First-principles data

* trigonal Mo2W (0001) (P-3m1, #164), slab thickness = 5.4 Å: PBEsol density of states within about 0.2 eV of the Fermi level 1.148 states/eV per atom
* titanium monoselenide, (001)-oriented slab, film thickness ~9 Å: LDA density of states within about 0.2 eV of the Fermi level 1.204 states/eV per atom